formula & space group & case & theory & remark & result \\
\hline
gaseous NbCl4(NEtMe) & - & name: tetrachloro(ethylmethylamido)niobium & ωB97M-V//ωB97X-D3(BJ) & not checked against measurements; the ion is at best metastable & adiabatic ionization energy 8.42 eV \\
(101) surface of α-cristobalite SiO2 with a single-silanol density of 4.9 nm⁻² & - & Fe atom (in FeHS; bonded to S, and to 2 O of the surface) of the adsorbed product of the step O-Fe(C5H5)* + H2S → O-Fe(SH)* + CpH (earlier: FeCp2 binds at O-H and loses Cp as CpH), coverage 0.61 per nm² & PBEsol ΔSCF on r²SCAN+rVV10 geometries & not checked against measurements; the product may have lower forms; less sure, as electrons probably drifted into a level that the hole pulls down; about the mean of a spin-split line; functionals disagree widely; less sure for a transition metal in a compound & core-level Fe 2p3/2 binding-energy shift (relative to Fe bonded to 10 C in gaseous FeCp2) 2.01 eV \\
InGaZnO4 & P2/m & defect pair of a vacancy on the Zn sublattice and N substituting for O (V_Zn–N_O), with its cations ordered, on the O site with 2 Ga + 2 Zn neighbours at a mean 1.99 Å, net spin 1 μB at charge +2 and 2 μB at charge +1, in a metastable form at charge +2 & DFT-r2SCAN & the same atoms are lower as another defect; from an extrapolated curve; such barriers missed their lab check, and real ones can be far lower & Marcus capture barrier (electron capture at charge +2) 0.01 eV; Marcus capture barrier (hole capture at charge +1) 0.15 eV \\
Co_4 on clean α-MoO3(010) & - & lowest form found, unreacted with the surface & DFT-PBEsol & the same calculation in r2SCAN+rVV10 missed its lab check; may include a change of the surface itself; an atom lies within the surface; the flat form isn't level & energy per atom relative to the bulk metal 1.16 eV; binding energy per atom against free atoms (positive if bound) 4.66 eV; energy to split into adsorbed clusters of 2 and 2 atoms -0.06 eV \\
α-AlF3(01-12) with one extra AlF3 formula unit & - & reaction Al(CH3COO)2* + F* + CH3COOH(g) → Al(CH3COO)3* + HF(g) at the added Al atom (originally bonded to 5 F), 1.92 nm² cell & rev-vdW-DF2//r²SCAN+rVV10 & not checked against measurements; a state is an ion pair, not a neutral adsorbed molecule; a state may be metastable & reaction energy of the ligand's uptake 0.16 eV \\
clean Rh(111) & - & adsorbed product of the step SiMe3(NMe2) → SiMe3* + NMe2*, coverage 1.01 per nm² & r²SCAN on r²SCAN+rVV10 geometries & the product may have lower forms & work function with the adsorbate 4.17 eV \\
bixbyite In2O3 & Ia-3 & Mg on In's site next to Ti on In's site, charge +1, spin 1/2, on the In site with 6 O at a mean 2.18 Å and the In site with 6 O at a mean 2.19 Å, about C1 symmetry, nucleus: In with 6 O at 2.10 to 2.48 Å, 4.6 Å from the atom with the most spin & DFT-HSE06 & a lower, rearranged state exists & quadrupole coupling eQVzz/h of ¹¹⁵In -136 MHz; field-gradient asymmetry η 0.80; net spin on the atom (in its Voronoi cell) 0.001 electrons; net s spin on the atom (in its PAW sphere) -0.003 electrons; net p spin on the atom (in its PAW sphere) -0.001 electrons; net d spin on the atom (in its PAW sphere) 0.004 electrons \\
atomic nitrogen on the (111) surface of iridium precovered with 1.9 ethylcyclopentadienyl groups per square nanometer & - & 1.61 nm² cell & optB88-vdW//rev-vdW-DF2 & the same calculation in rev-vdW-DF2 missed its lab check on clean surfaces & formation energy (against NH3(g) and H2(g)) 0.62 eV \\
clean IrO2(110) slab & - & etch step CCl4(g) → CCl3 (on 1 Ir) + Cl (on 1 Ir), where the CCl3 is held only through its Cl, with no bond from its C to the surface (CCl4 breaking its C-Cl bond), 1.20 nm² cell & rev-vdW-DF2//r²SCAN+rVV10 & not checked against measurements & activation barrier (from the adsorbed state) 0.17 eV; transition-state energy (relative to the separated reactants) -1.46 eV; overall barrier (largest rise from any state to a later one) 0.21 eV \\
C_i near the interface of nitrided SiO2 with polar-face 4H-SiC & - & 0.6 Å into the amorphous SiO2 from interface 2, the C face, (000-1), of 4H-SiC against nitrided SiO2, bonded to 1 C + 1 O at charge +2, bonded to 1 C + 1 O + 1 Si at charge -2 & TASK & one site in one model; includes a wider rearrangement of the stack; the same calculation in HSE06 missed its lab check & transition level above valence band of 4H-SiC (+2/0) 0.10 eV \\
ZnSe & - & Ge substituting for Zn (Ge_Zn), net spin 0 μB at charge +2 and 1 μB at charge +1 & HISS & - & mass-weighted displacement ΔQ between the charge states (+2/+1) 3.28 amu^½ Å; largest displacement of an atom between the charge states (+2/+1) 0.15 Å \\
amorphous In-Ga-Zn oxide (In:Ga:Zn = 1:3:6) & - & O atom (bonded to 2 Ga; to 2 Ga and 1 Zn without the defect; 1.68 Å from the defect) at interstitial H (charge -1; as a hydroxyl; nearest metals Zn at 2.4 Å, Zn at 2.4 Å, Ga at 2.6 Å, In at 2.7 Å and Ga at 3.0 Å) & DFT-r2SCAN & such values missed their lab check; a learned potential made the glass; metals trap two of the electrons, and in HSE06 such forms are almost never as stable as charge +1; includes a lasting rearrangement of the glass & quadrupole coupling C_Q of ¹⁷O -4.82 MHz; field-gradient asymmetry η 0.71 \\
monoclinic HfO2 & P21/c & defect pair of Ti substituting for Hf and Ba substituting for Hf (Ti_Hf–Ba_Hf), charge -3, spin 1/2, about C1 symmetry, nucleus: O with 3 Hf at 2.00 to 2.18 Å, 2.96 Å from the atom with the most spin & DFT-HSE06 & - & isotropic ¹⁷O hyperfine coupling a -4.89 MHz; axial ¹⁷O hyperfine coupling b (A∥ = a + 2b) -1.21 MHz; quadrupole coupling eQVzz/h of ¹⁷O 3.11 MHz; field-gradient asymmetry η 0.11; net spin on the atom (in its Voronoi cell) 0.007 electrons; net s spin on the atom (in its PAW sphere) 0.001 electrons \\
HCO adsorbed on Ru(0001) precovered with 1.9 chd per nm² & - & 1.59 nm² cell, chd: 1,3-cyclohexadiene & rev-vdW-DF2 & this method missed its lab check on clean surfaces; an adsorbed state may be short-lived & formation energy (against CH4(g), H2O(g) and H2(g)) 1.14 eV \\
gaseous IrClBr3 & - & name: tribromochloroiridium & binary-encounter-Bethe (BEB) theory on G0W0 levels//ωB97X-D3(BJ) & not checked against measurements; a ground state's spin is unsure & peak total electron-impact ionization cross section 22.3 Å²; electron energy at the peak of the ionization cross section 65 eV \\
free-standing 1T-SnSe2 monolayer with Si at the Se site & - & - & DFT-HSE06 & the same atoms are lower as another defect; not checked against measurements & formation energy when neutral (from diamond-structure Si and solid Se) 2.43 eV \\